Calculated properties

SnCa4As4 in P212121, elements: metals
functional: r2SCAN meta-GGA
energy of the cheapest swap of two unlike atoms: 1.06 eV

Co2RaF6 in Fm-3m
functional: HSE06 hybrid DFT
energy of formation: -2.96 eV/atom

TiTaPt2 in P4/mmm, (111) surface
functional: r2SCAN meta-GGA
surface energy: 2.18 J/m2

LiSrBiMoO6 in R3, (10-17) surface
functional: r2SCAN meta-GGA
remark: may be polar
surface energy: 0.65 J/m2

Ca3Te2Se in P63/mmc
functional: the study of doping limits (r²SCAN+rVV10, against HSE06's band edges)
p-type doping limit above the valence-band top: -0.62 eV
n-type doping limit below the conduction-band bottom: -0.83 eV
higher doping limit: -0.62 eV

Co2Mg3 in P4132, (211)-oriented surface
functional: r2SCAN meta-GGA
work function: 3.54 eV

InSi18As6 in C2/m
functional: r2SCAN meta-GGA
bulk modulus: 39 GPa

GaIn2Cu3Se6 in C2
functional: r²SCAN+rVV10
bulk modulus: 67 GPa